Calculated properties

Compound & Space group & Method & Remark & ΔE$_{mix}$ vs. C2/m Sb$_{2}$AsTe$_{2}$ and C2/m Sb$_{2}$AsSe$_{2}$ [meV/atom] \\
\hline
Sb2AsTeSe & C2/m & HSE06+D3(BJ) & doubtful: it includes the strain energy of another functional's geometry & 15.24 \\